Calculated properties

Within LAK, HfTa₂C (Cmcm, No. 63) (remark: doubtful: it includes the strain energy of another functional's geometry) is found to have an energy relative to the Cmmm order with 67% unlike pairs of 148.1 meV/atom.